Within hybrid DFT (HSE06), ScSeS (P21) (remark: doubtful: it includes the strain energy of another functional's geometry) is found to have a ΔH<sub>f</sub> of -1.63 eV atom⁻¹.

Si-site Al (Al<sub>Si</sub>) in tetragonal HfO<sub>4</sub>Si (I4<sub>1</sub>/amd) (16.7% Al doping) was studied in DFT (PBEsol) (remark: doubtful), where its cell spin magnetic moment equals 0.353 Bohr magnetons and its maximum local spin moment equals 0.037 Bohr magnetons.

Sc3AsS (P21/m) was studied in PET-MAD-S 1.6 (machine-learned potential), where its cell volume per atom equals 20.4 A^3/atom.

Within r2SCAN+D3(BJ), rhombohedral MoS<sub>3</sub>SeTa (R3m) is found to have an a-axis lattice constant of 3.282 Å and a c-axis lattice parameter of 36.86 Å.

TaHf2S4Se2 (Cm) was studied in r2SCAN+D3(BJ), where its cell volume per atom equals 22.2 A^3/atom.

The (1 0 0) surface plane of tetragonal Br<sub>2</sub>CdCl<sub>2</sub>Rb<sub>2</sub> (I4/mmm) (slab thickness = 10.4 Å) was studied in BEEF-vdW, where its conduction band minimum below the vacuum level equals 3.41 eV.

A neutral In vacancy (V<sub>In</sub>) in cubic indium cobalt antimonide InCoSb (F-43m) (simulation box of 24 atoms) was studied in hybrid DFT (HSE06), where its density of electronic states g(E) within roughly 0.4 eV on either side of the Fermi level equals 0.549 states/eV per atom.

A neutral N interstitial in Mo2NiAl9 (P1) (36-atom cell, from the pure elements) was studied in DFT (r2SCAN), where its E<sub>form</sub> equals -0.07 eV.